Formula  Space group  System  Functional  Result
LuScZrO5  Cmc2_1  neutral scandium vacancy, simulation box of 32 atoms  DFT (PBEsol)  net spin magnetic moment per cell 3 μ_B; largest atomic spin magnetic moment 0.559 μ_B
(100) PbO2 surface  Pnma  d_slab = 16.3 Å  MS-B86bl  work function 6.8 eV
YTiIr2Al  I-4m2  -  rVV10+SOC  density of states N(E) averaged over approximately EF ± 0.4 eV 0.729 states/eV per atom
(100) Hf2Zr2VN5 surface  C2/m  d_slab = 13.7 Å  HSE06 hybrid DFT  density of states N(E) averaged over approximately EF ± 0.2 eV 0.159 states/eV per atom; DOS spin polarization near EF -19.46 %; largest atomic spin magnetic moment 2.066 μ_B
CsNa2TaS4  I-42m  -  HSE06 hybrid DFT  electron effective mass m* 1.01 m0
Zr5Pb3Te  P6_3/mcm  -  r2SCAN+SOC  density of states N(E) averaged over approximately EF ± 0.4 eV 0.471 states/eV per atom
(110) Ba2AuP surface  Fm-3m  d_slab = 13.8 Å  PET-MAD-S 1.6+D3(BJ) (machine-learned potential)  surface energy 0.7 J/m²
BaCuSO  Pmmm  -  DFT (PBEsol)  density of states N(E) averaged over approximately EF ± 0.4 eV 0.425 states/eV per atom; E_mix (ref. BaCuO2 and BaCuS2, both P4/mmm) 209.2 meV per atom; modulus of rigidity (Hill average) 24.60 GPa; isotropic Young's modulus in the Voigt–Reuss–Hill (VRH) scheme 66.35 GPa; Poisson's ratio (Voigt–Reuss–Hill average) 0.348; longitudinal acoustic velocity (polycrystalline average) 4.494 km s⁻¹
GaAl4As2Sb3  I-4m2  -  r2SCAN meta-GGA  volume per atom 27 Å³/atom
Hf3Se4Te2  C2/m  -  rVV10  lowest optical phonon frequency at Γ (imaginary shown as negative) 48.06 cm-1
Ca3PBrCl2  P4/mmm  -  HSE06 hybrid DFT  Debye temperature (elastic) 354.7 K
VRuCoSi3  R3m  neutral Co vacancy, 24-atom cell  HSE06 hybrid DFT  density of states N(E) averaged over approximately EF ± 0.4 eV 0.373 states/eV per atom